Calculated properties

Q: What does HSE06+SOC give for a Zn₀.₁₈₇₅Cd₀.₈₁₂₅Se/Hg₀.₁₈₇₅Cd₀.₅Mg₀.₃₁₂₅Se heterostructure, pseudomorphic on Zn₀.₁₂₅Cd₀.₈₇₅Se(001)?
A: The barrier height for electrons going from Zn₀.₁₈₇₅Cd₀.₈₁₂₅Se to Hg₀.₁₈₇₅Cd₀.₅Mg₀.₃₁₂₅Se is 0.0158 eV, the barrier height for holes going from Zn₀.₁₈₇₅Cd₀.₈₁₂₅Se to Hg₀.₁₈₇₅Cd₀.₅Mg₀.₃₁₂₅Se is 0.0993 eV, the calculated energy gap of Zn₀.₁₈₇₅Cd₀.₈₁₂₅Se is 1.48 eV and the calculated energy gap of Hg₀.₁₈₇₅Cd₀.₅Mg₀.₃₁₂₅Se is 1.59 eV.

Task: estimate the HSE06+SOC result for a GaN/In₀.₀₆₂₅Al₀.₄₃₇₅Ga₀.₅N heterostructure, pseudomorphic on GaN(0001).
Answer: barrier height for electrons going from GaN to In₀.₀₆₂₅Al₀.₄₃₇₅Ga₀.₅N 0.317 eV, calculated energy gap of GaN 3.22 eV and calculated energy gap of In₀.₀₆₂₅Al₀.₄₃₇₅Ga₀.₅N 3.83 eV

Task: estimate the a dielectric-dependent hybrid+SOC result for BiAl0.25Sc0.75O3/AgNb0.25Sb0.75O3 on BiAl0.25Sc0.75O3(001) (remark: this method failed a lab check: barrier for electrons).
Answer: barrier height for electrons going from BiAl₀.₂₅Sc₀.₇₅O₃ to AgNb₀.₂₅Sb₀.₇₅O₃ -1.58 eV

Task: estimate the HSE06+SOC result for an AlN/Al₀.₈₁₂₅Ga₀.₁₈₇₅N heterostructure, pseudomorphic on Al₀.₁₈₇₅Ga₀.₈₁₂₅N(0001).
Answer: barrier height for electrons going from AlN to Al₀.₈₁₂₅Ga₀.₁₈₇₅N -0.359 eV, calculated energy gap of AlN 5.18 eV and calculated energy gap of Al₀.₈₁₂₅Ga₀.₁₈₇₅N 4.77 eV

Task: estimate the HSE06+SOC result for a Ge/Si₀.₆₈₇₅Ge₀.₁₈₇₅Sn₀.₁₂₅ heterostructure, pseudomorphic on Si₀.₂₁₈₇₅Ge₀.₇₈₁₂₅(001).
Answer: barrier height for electrons going from Ge to Si₀.₆₈₇₅Ge₀.₁₈₇₅Sn₀.₁₂₅ -0.291 eV, barrier height for holes going from Ge to Si₀.₆₈₇₅Ge₀.₁₈₇₅Sn₀.₁₂₅ 0.394 eV, calculated energy gap of Ge 0.708 eV and calculated energy gap of Si₀.₆₈₇₅Ge₀.₁₈₇₅Sn₀.₁₂₅ 0.812 eV

Q: What does HSE06+SOC give for a Si₀.₈₁₂₅Ge₀.₁₈₇₅/Si₀.₃₇₅Ge₀.₆₂₅ heterostructure, pseudomorphic on Si(110)?
A: The barrier height for electrons going from Si₀.₈₁₂₅Ge₀.₁₈₇₅ to Si₀.₃₇₅Ge₀.₆₂₅ is 0.0906 eV, the barrier height for holes going from Si₀.₈₁₂₅Ge₀.₁₈₇₅ to Si₀.₃₇₅Ge₀.₆₂₅ is -0.470 eV, the calculated energy gap of Si₀.₈₁₂₅Ge₀.₁₈₇₅ is 0.955 eV and the calculated energy gap of Si₀.₃₇₅Ge₀.₆₂₅ is 0.575 eV.

Q: What does HSE06+SOC give for an In₀.₉₃₇₅Al₀.₀₆₂₅P/In₀.₇₅Al₀.₂₅As₀.₄₃₇₅P₀.₅₆₂₅ heterostructure, pseudomorphic on InP(001)?
A: The barrier height for electrons going from In₀.₉₃₇₅Al₀.₀₆₂₅P to In₀.₇₅Al₀.₂₅As₀.₄₃₇₅P₀.₅₆₂₅ is 0.0468 eV, the barrier height for holes going from In₀.₉₃₇₅Al₀.₀₆₂₅P to In₀.₇₅Al₀.₂₅As₀.₄₃₇₅P₀.₅₆₂₅ is -0.115 eV, the calculated energy gap of In₀.₉₃₇₅Al₀.₀₆₂₅P is 1.48 eV and the calculated energy gap of In₀.₇₅Al₀.₂₅As₀.₄₃₇₅P₀.₅₆₂₅ is 1.42 eV.

Task: estimate the HSE06+SOC result for an In₀.₁₈₇₅Al₀.₈₁₂₅As/In₀.₁₈₇₅Al₀.₈₁₂₅P heterostructure, pseudomorphic on GaAs(001).
Answer: barrier height for electrons going from In₀.₁₈₇₅Al₀.₈₁₂₅As to In₀.₁₈₇₅Al₀.₈₁₂₅P -0.299 eV, barrier height for holes going from In₀.₁₈₇₅Al₀.₈₁₂₅As to In₀.₁₈₇₅Al₀.₈₁₂₅P 0.489 eV, calculated energy gap of In₀.₁₈₇₅Al₀.₈₁₂₅As 1.85 eV and calculated energy gap of In₀.₁₈₇₅Al₀.₈₁₂₅P 2.04 eV

Q: What does HSE06+SOC give for a Si/Si₀.₈₇₅Sn₀.₁₂₅ heterostructure, pseudomorphic on Si₀.₂₅Ge₀.₇₅(110)?
A: The barrier height for electrons going from Si to Si₀.₈₇₅Sn₀.₁₂₅ is 0.108 eV, the barrier height for holes going from Si to Si₀.₈₇₅Sn₀.₁₂₅ is -0.172 eV, the calculated energy gap of Si is 0.909 eV and the calculated energy gap of Si₀.₈₇₅Sn₀.₁₂₅ is 0.845 eV.

Q: What does HSE06+SOC give for an In₀.₂₅Ga₀.₇₅As/Al₀.₃₇₅Ga₀.₆₂₅As₀.₇₅Sb₀.₂₅ heterostructure, pseudomorphic on GaAs(001)?
A: The barrier height for electrons going from In₀.₂₅Ga₀.₇₅As to Al₀.₃₇₅Ga₀.₆₂₅As₀.₇₅Sb₀.₂₅ is 0.574 eV, the barrier height for holes going from In₀.₂₅Ga₀.₇₅As to Al₀.₃₇₅Ga₀.₆₂₅As₀.₇₅Sb₀.₂₅ is -0.112 eV, the calculated energy gap of In₀.₂₅Ga₀.₇₅As is 0.950 eV and the calculated energy gap of Al₀.₃₇₅Ga₀.₆₂₅As₀.₇₅Sb₀.₂₅ is 1.41 eV.

Q: What does HSE06+SOC give for a Si₀.₅₃₁₂₅Ge₀.₃₄₃₇₅Sn₀.₁₂₅/Ge heterostructure, pseudomorphic on Si₀.₂₅Ge₀.₇₅(001)?
A: The barrier height for electrons going from Si₀.₅₃₁₂₅Ge₀.₃₄₃₇₅Sn₀.₁₂₅ to Ge is 0.162 eV, the barrier height for holes going from Si₀.₅₃₁₂₅Ge₀.₃₄₃₇₅Sn₀.₁₂₅ to Ge is -0.242 eV, the calculated energy gap of Si₀.₅₃₁₂₅Ge₀.₃₄₃₇₅Sn₀.₁₂₅ is 0.784 eV and the calculated energy gap of Ge is 0.704 eV.

Q: What does HSE06+SOC give for a ZnTe/CdS heterostructure, pseudomorphic on ZnTe(001)?
A: The barrier height for electrons going from ZnTe to CdS is -1.22 eV, the barrier height for holes going from ZnTe to CdS is 1.14 eV, the calculated energy gap of ZnTe is 1.99 eV and the calculated energy gap of CdS is 1.91 eV.

Q: What does HSE06+SOC give for Zn0.375Cd0.625Se/Zn0.0625Cd0.6875Mg0.25Se on InP(001)?
A: The barrier height for electrons going from Zn₀.₃₇₅Cd₀.₆₂₅Se to Zn₀.₀₆₂₅Cd₀.₆₈₇₅Mg₀.₂₅Se is 0.0843 eV, the barrier height for holes going from Zn₀.₃₇₅Cd₀.₆₂₅Se to Zn₀.₀₆₂₅Cd₀.₆₈₇₅Mg₀.₂₅Se is 0.153 eV, the calculated energy gap of Zn₀.₃₇₅Cd₀.₆₂₅Se is 1.62 eV and the calculated energy gap of Zn₀.₀₆₂₅Cd₀.₆₈₇₅Mg₀.₂₅Se is 1.86 eV.

Q: What does HSE06+SOC give for a Ge/Al₀.₆₈₇₅Ga₀.₃₁₂₅As heterostructure, pseudomorphic on AlAs(110) (remark: this method failed a lab check: barrier for electrons)?
A: The barrier height for electrons going from Ge to Al₀.₆₈₇₅Ga₀.₃₁₂₅As is 0.243 eV.

Q: What does HSE06+SOC give for an In₀.₅Ga₀.₅Sb/In₀.₃₇₅Al₀.₆₂₅Sb heterostructure, pseudomorphic on In₀.₃₇₅Al₀.₆₂₅Sb(001)?
A: The barrier height for electrons going from In₀.₅Ga₀.₅Sb to In₀.₃₇₅Al₀.₆₂₅Sb is 0.687 eV, the barrier height for holes going from In₀.₅Ga₀.₅Sb to In₀.₃₇₅Al₀.₆₂₅Sb is 0.288 eV and the calculated energy gap of In₀.₃₇₅Al₀.₆₂₅Sb is 1.23 eV.

Task: estimate the HSE06+SOC result for an In₀.₄₃₇₅Ga₀.₅₆₂₅P/GaAs heterostructure, pseudomorphic on GaAs(001).
Answer: barrier height for electrons going from In₀.₄₃₇₅Ga₀.₅₆₂₅P to GaAs -0.192 eV, barrier height for holes going from In₀.₄₃₇₅Ga₀.₅₆₂₅P to GaAs -0.459 eV, calculated energy gap of In₀.₄₃₇₅Ga₀.₅₆₂₅P 1.95 eV and calculated energy gap of GaAs 1.30 eV

Q: What does HSE06+SOC give for an In₀.₆₈₇₅Ga₀.₃₁₂₅As/In₀.₆₈₇₅Al₀.₃₁₂₅As heterostructure, pseudomorphic on In₀.₇₅Al₀.₂₅P(001)?
A: The barrier height for electrons going from In₀.₆₈₇₅Ga₀.₃₁₂₅As to In₀.₆₈₇₅Al₀.₃₁₂₅As is 0.373 eV, the barrier height for holes going from In₀.₆₈₇₅Ga₀.₃₁₂₅As to In₀.₆₈₇₅Al₀.₃₁₂₅As is 0.156 eV, the calculated energy gap of In₀.₆₈₇₅Ga₀.₃₁₂₅As is 0.501 eV and the calculated energy gap of In₀.₆₈₇₅Al₀.₃₁₂₅As is 1.03 eV.

Q: What does HSE06+SOC give for an In₀.₅₆₂₅Ga₀.₄₃₇₅As/In₀.₇₅Al₀.₂₅As₀.₆₂₅Sb₀.₃₇₅ heterostructure, pseudomorphic on InAs(001)?
A: The barrier height for electrons going from In₀.₅₆₂₅Ga₀.₄₃₇₅As to In₀.₇₅Al₀.₂₅As₀.₆₂₅Sb₀.₃₇₅ is 0.414 eV, the barrier height for holes going from In₀.₅₆₂₅Ga₀.₄₃₇₅As to In₀.₇₅Al₀.₂₅As₀.₆₂₅Sb₀.₃₇₅ is -0.107 eV, the calculated energy gap of In₀.₅₆₂₅Ga₀.₄₃₇₅As is 0.208 eV and the calculated energy gap of In₀.₇₅Al₀.₂₅As₀.₆₂₅Sb₀.₃₇₅ is 0.515 eV.

Q: What does HSE06+SOC give for an In₀.₄₃₇₅Ga₀.₅₆₂₅As₀.₁₂₅P₀.₈₇₅/In₀.₄₃₇₅Al₀.₅₆₂₅P heterostructure, pseudomorphic on AlP(110)?
A: The barrier height for electrons going from In₀.₄₃₇₅Ga₀.₅₆₂₅As₀.₁₂₅P₀.₈₇₅ to In₀.₄₃₇₅Al₀.₅₆₂₅P is -0.150 eV, the barrier height for holes going from In₀.₄₃₇₅Ga₀.₅₆₂₅As₀.₁₂₅P₀.₈₇₅ to In₀.₄₃₇₅Al₀.₅₆₂₅P is 0.410 eV, the calculated energy gap of In₀.₄₃₇₅Ga₀.₅₆₂₅As₀.₁₂₅P₀.₈₇₅ is 1.39 eV and the calculated energy gap of In₀.₄₃₇₅Al₀.₅₆₂₅P is 1.65 eV.

Task: estimate the HSE06+SOC result for a ZnO/Mg₀.₀₆₂₅Cd₀.₂₅Zn₀.₆₈₇₅O heterostructure, pseudomorphic on ZnO(101̄0).
Answer: barrier height for electrons going from ZnO to Mg₀.₀₆₂₅Cd₀.₂₅Zn₀.₆₈₇₅O -0.406 eV, calculated energy gap of ZnO 2.47 eV and calculated energy gap of Mg₀.₀₆₂₅Cd₀.₂₅Zn₀.₆₈₇₅O 2.00 eV

Task: estimate the a dielectric-dependent hybrid+SOC result for a β-Al₀.₂₅Ga₁.₇₅O₃/β-AlGaO₃ heterostructure, pseudomorphic on β-Al₀.₂₅Ga₁.₇₅O₃(2̄01).
Answer: barrier height for electrons going from β-Al₀.₂₅Ga₁.₇₅O₃ to β-AlGaO₃ 0.712 eV, calculated energy gap of β-Al₀.₂₅Ga₁.₇₅O₃ 5.31 eV and calculated energy gap of β-AlGaO₃ 6.14 eV

Task: estimate the HSE06+SOC result for an AlAs₀.₈₇₅Sb₀.₁₂₅/ZnSe heterostructure, pseudomorphic on GaAs(110) (remark: this method failed a lab check: barrier for electrons).
Answer: barrier height for electrons going from AlAs₀.₈₇₅Sb₀.₁₂₅ to ZnSe -0.124 eV

Q: What does HSE06+SOC give for Al0.125Ga0.875Sb/Al0.9375Ga0.0625As0.0625Sb0.9375 on Al0.125Ga0.875Sb(001)?
A: The barrier height for electrons going from Al₀.₁₂₅Ga₀.₈₇₅Sb to Al₀.₉₃₇₅Ga₀.₀₆₂₅As₀.₀₆₂₅Sb₀.₉₃₇₅ is 0.373 eV, the barrier height for holes going from Al₀.₁₂₅Ga₀.₈₇₅Sb to Al₀.₉₃₇₅Ga₀.₀₆₂₅As₀.₀₆₂₅Sb₀.₉₃₇₅ is 0.401 eV, the calculated energy gap of Al₀.₁₂₅Ga₀.₈₇₅Sb is 0.711 eV and the calculated energy gap of Al₀.₉₃₇₅Ga₀.₀₆₂₅As₀.₀₆₂₅Sb₀.₉₃₇₅ is 1.48 eV.

Task: estimate the HSE06+SOC result for an AlAs/AlAs₀.₆₂₅Sb₀.₃₇₅ heterostructure, pseudomorphic on AlAs(001).
Answer: barrier height for electrons going from AlAs to AlAs₀.₆₂₅Sb₀.₃₇₅ -0.0173 eV, barrier height for holes going from AlAs to AlAs₀.₆₂₅Sb₀.₃₇₅ -0.751 eV, calculated energy gap of AlAs 1.99 eV and calculated energy gap of AlAs₀.₆₂₅Sb₀.₃₇₅ 1.22 eV

Task: estimate the HSE06+SOC result for a Zn₀.₄₃₇₅Cd₀.₅₆₂₅Se/Cd₀.₂₅Mg₀.₇₅S₀.₆₈₇₅Se₀.₃₁₂₅ heterostructure, pseudomorphic on Zn₀.₃₇₅Cd₀.₆₂₅Se(001).
Answer: barrier height for electrons going from Zn₀.₄₃₇₅Cd₀.₅₆₂₅Se to Cd₀.₂₅Mg₀.₇₅S₀.₆₈₇₅Se₀.₃₁₂₅ 0.733 eV, barrier height for holes going from Zn₀.₄₃₇₅Cd₀.₅₆₂₅Se to Cd₀.₂₅Mg₀.₇₅S₀.₆₈₇₅Se₀.₃₁₂₅ 0.784 eV, calculated energy gap of Zn₀.₄₃₇₅Cd₀.₅₆₂₅Se 1.67 eV and calculated energy gap of Cd₀.₂₅Mg₀.₇₅S₀.₆₈₇₅Se₀.₃₁₂₅ 3.18 eV

Task: estimate the a dielectric-dependent hybrid+SOC result for a β-Al₁.₅Ga₀.₅O₃/β-AlGaO₃ heterostructure, pseudomorphic on β-Al₀.₇₅Ga₁.₂₅O₃(001).
Answer: barrier height for electrons going from β-Al₁.₅Ga₀.₅O₃ to β-AlGaO₃ -0.366 eV, calculated energy gap of β-Al₁.₅Ga₀.₅O₃ 6.83 eV and calculated energy gap of β-AlGaO₃ 6.28 eV

Task: estimate the a dielectric-dependent hybrid+SOC result for a β-AlGaO₃/β-Al₀.₇₅Ga₁.₂₅O₃ heterostructure, pseudomorphic on β-Ga₂O₃(010).
Answer: barrier height for electrons going from β-AlGaO₃ to β-Al₀.₇₅Ga₁.₂₅O₃ -0.318 eV, calculated energy gap of β-AlGaO₃ 6.12 eV and calculated energy gap of β-Al₀.₇₅Ga₁.₂₅O₃ 5.78 eV

Task: estimate the a dielectric-dependent hybrid+SOC result for a SrZrO₃/PbZr₀.₇₅Ti₀.₂₅O₃ heterostructure, pseudomorphic on SrZrO₃(001) (remark: this method failed a lab check: barrier for electrons).
Answer: barrier height for electrons going from SrZrO₃ to PbZr₀.₇₅Ti₀.₂₅O₃ -1.36 eV

Q: What does HSE06+SOC give for a GaP/Al₀.₇₅Ga₀.₂₅P heterostructure, pseudomorphic on GaP(001)?
A: The barrier height for electrons going from GaP to Al₀.₇₅Ga₀.₂₅P is -0.453 eV, the barrier height for holes going from GaP to Al₀.₇₅Ga₀.₂₅P is 0.441 eV, the calculated energy gap of GaP is 2.22 eV and the calculated energy gap of Al₀.₇₅Ga₀.₂₅P is 2.21 eV.

Q: What does HSE06+SOC give for a GaAs₀.₄₃₇₅P₀.₅₆₂₅/GaAs heterostructure, pseudomorphic on GaAs₀.₄₃₇₅P₀.₅₆₂₅(001)?
A: The barrier height for electrons going from GaAs₀.₄₃₇₅P₀.₅₆₂₅ to GaAs is -0.241 eV, the barrier height for holes going from GaAs₀.₄₃₇₅P₀.₅₆₂₅ to GaAs is -0.365 eV, the calculated energy gap of GaAs₀.₄₃₇₅P₀.₅₆₂₅ is 2.02 eV and the calculated energy gap of GaAs is 1.42 eV.

Task: estimate the HSE06+SOC result for an In₀.₀₆₂₅Al₀.₉₃₇₅As/AlAs₀.₂₅Sb₀.₇₅ heterostructure, pseudomorphic on InP(001).
Answer: barrier height for electrons going from In₀.₀₆₂₅Al₀.₉₃₇₅As to AlAs₀.₂₅Sb₀.₇₅ 0.232 eV, barrier height for holes going from In₀.₀₆₂₅Al₀.₉₃₇₅As to AlAs₀.₂₅Sb₀.₇₅ -0.628 eV, calculated energy gap of In₀.₀₆₂₅Al₀.₉₃₇₅As 1.66 eV and calculated energy gap of AlAs₀.₂₅Sb₀.₇₅ 1.26 eV

Task: estimate the HSE06+SOC result for a Hg₀.₃₇₅Cd₀.₁₂₅Mg₀.₅Te/CdTe heterostructure, pseudomorphic on CdTe(110).
Answer: barrier height for electrons going from Hg₀.₃₇₅Cd₀.₁₂₅Mg₀.₅Te to CdTe 0.0725 eV, barrier height for holes going from Hg₀.₃₇₅Cd₀.₁₂₅Mg₀.₅Te to CdTe -0.113 eV, calculated energy gap of Hg₀.₃₇₅Cd₀.₁₂₅Mg₀.₅Te 1.31 eV and calculated energy gap of CdTe 1.27 eV